DFT results

* amorphous HfO₂ with 6.7 OH/nm², reaction O-H* + Hf(NMe2)4 → O-Hf(NMe2)3* + HNMe2 (Hf(NMe2)4 = tetrakis(dimethylamido)hafnium) at a full inhibitor layer of imidazole (bound by imidazole + OH* → C3H3N2* + H2O; 3.3 per nm²), less one molecule per cell,, 1.19 nm² cell: HSE06-D3(BJ)//r2SCAN+rVV10 (remark: not checked against measurements; one patch of a glass that a learned potential made) reaction energy from the separated reactants to the adsorbed products -1.78 eV, net reaction energy with reactants and products at infinite separation -1.28 eV